DFT results

Crystal; Space group; Functional; Formation energy from the elements [eV per atom]
Fe₂Co₃Ge; P-3m1, #164; hybrid DFT (HSE06); -0.40